Calculated properties

With DFT-r2SCAN, we obtain for Hf1 Rh2 Sn1 (100) (I4/mmm, no. 139) a surface energy σ of 1.76 J m⁻².

With r²SCAN+rVV10, we obtain for antifluorite Rb<sub>2</sub>Se (211) a surface energy σ of 0.35 J m⁻².

Calculations on ordered Sn<sub>0.1</sub>Ge<sub>0.9</sub> (112) (I-4, no. 82) with r²SCAN+rVV10 yield a surface energy σ of 1.25 J m⁻².

Calculations on Cd1 Mg1 Sb2 Sr3 Te2 (0001) (R3m, no. 160) with r²SCAN+rVV10 yield a surface energy σ of 0.61 J m⁻².

With r²SCAN+rVV10, we obtain for Ag1 As1 Cs2 Te4 (013) (Fddd, no. 70) a surface energy σ of 0.23 J m⁻².

Calculations on C4 Pb3 Zr6 (0001) (P-6m2, no. 187) with DFT-r2SCAN yield a surface energy σ of 0.36 J m⁻².

Calculations on Co1 Ta1 Te4 (001) (Pmn2<sub>1</sub>, no. 31) (no spin) with r²SCAN+rVV10 yield a surface energy σ of 0.20 J m⁻².

With DFT-r2SCAN, we obtain for Nb5 Os2 W1 (001) (P-4m2, no. 115) a surface energy σ of 2.96 J m⁻².